crystal	space group	theory	result
Y6AuS5	C2/m	r²SCAN	calculated bandgap 0.0 eV
TlNF	P2<sub>1</sub>/c	r²SCAN + SOC	energy separation of the spin-split valence bands 0.00 meV; spin-splitting coefficient α<sub>VB</sub> 0.00 eV Å; spin-orbit-induced spin splitting in the conduction band 0.00 meV; linear spin-splitting coefficient of the conduction band 0.00 eV Å